Computed values

Ce2Th3PuP6 (space group C2/m) by DFT (r2SCAN) → J$_{s}$ 0.13 T, spin polarization ratio at the Fermi level 10 %
KUI$_{2}$Br$_{8}$ (space group No. 2) by r2SCAN+rVV10 → J$_{s}$ 0.024 T
C6H18Cl2N18NiO4 (space group P3) by r2SCAN+rVV10 → J$_{s}$ 0.053 T
intermetallic NiPdPt (space group No. 63) by DFT (r2SCAN) → J$_{s}$ 0.47 T, spin polarization ratio at the Fermi level -66 %
intermetallic Ba$_{4}$PdSn (space group No. 15) by DFT (r2SCAN) → J$_{s}$ 0.021 T, spin polarization ratio at the Fermi level -18 %
intermetallic ZrFe$_{4}$Sn (space group No. 216) by DFT (r2SCAN) → J$_{s}$ 1.26 T, spin polarization ratio at the Fermi level -39 %
intermetallic HfTaFe$_{4}$ (space group No. 216) by DFT (r2SCAN) → J$_{s}$ 1.04 T, spin polarization ratio at the Fermi level -2 %
intermetallic Ni$_{2}$RuIr$_{2}$ (space group No. 71) by DFT (r2SCAN) → J$_{s}$ 0.25 T, spin polarization ratio at the Fermi level -27 %